Formula	Space group	System	Theory	Remark	Formation energy with Fermi level in mid gap [eV]
beta-silicon carbide	-	rhenium at the silicon position, growth conditions most conducive to defect formation	r²SCAN with HSE06 band edges	-	3.54
magnesium sulfide	R3m, rhombohedral	native magnesium interstitial, growth conditions most conducive to defect formation	r²SCAN with HSE06 band edges	further charges may be stable	0.32